First-principles data

Formula	Space group	System	Method	Remark	Result
YSi3	I4/mmm	-	r²SCAN	-	net magnetic moment μ 0.00 μB/atom
monoclinic Cs₁₁NaMg₂Ge₁₆(1 1 1) surface	P2₁	-	r²SCAN	may be polar	surface energy γ 0.22 J m⁻²
monoclinic ScVC	C2/m	-	r²SCAN	-	B0 105 GPa
orthorhombic Ag₃As(0 0 1) surface	Pmmn	slab: large	RPBE	-	sulfur adsorption energy calculated with the RPBE functional -0.28 eV